First-principles data

Q: What does r2SCAN give for the (1 0 0) face of CaZn₂GaAl (space group #119) (t_film = 6.1 Å)?
A: The mean nearest-neighbor separation is 2.617 Å, the film thickness (nucleus to nucleus) is 4.253 Å and the minimum nearest-neighbour distance is 2.406 Å.

Q: What does r2SCAN+D3(BJ) give for a free-standing 2D crystal of In₂Sb₂Se₃Te₃ (space group #12) (layer count 1)?
A: The mean nearest-neighbor separation is 2.823 Å, the distance between the outermost atomic planes is 7.044 Å, the unit-cell edge length a is 4.132 Å and the b is 7.087 Å.

Task: estimate the r2SCAN result for the (0 1 0) face of InAl₂NAs₂ (space group #8) (t_film = 3.7 Å).
Answer: mean nearest-neighbor separation 2.052 Å, film thickness (nucleus to nucleus) 3.059 Å and minimum nearest-neighbour distance 1.784 Å

Q: What does r2SCAN give for the (1 0 0) face of Mg₂AgGaS₄ (space group #121) (t_film = 5.7 Å)?
A: The mean nearest-neighbor separation is 2.279 Å, the film thickness (nucleus to nucleus) is 5.929 Å and the minimum nearest-neighbour distance is 2.178 Å.